Simulation summary

With DFT (PBE), we obtain for Bi3TaO7 in P-1 a cell volume per atom of 15 Å³ per atom.